Calculated properties

| crystal | space group | system | method | result | experiment |
|---|---|---|---|---|---|
| WZ AlAs | - | - | GW (G0W0 from PBE) | calculated electronic band gap 2.30 eV | AlAs (cubic, F-43m): band gap 2.16 eV (indirect) |
| C18H12N2O2 | C2 | - | HISS | calculated electronic band gap 3.93 eV | - |
| KLiCrO4 | I-4 | -1% biaxial strain in the (001) plane | hybrid DFT (HSE06) | average electron effective mass 4.14 m_0 | - |
| Hf2MnCdC | P4/mmm, No. 123 | - | DFT-PBEsol | V/N 15.4 A^3/atom | - |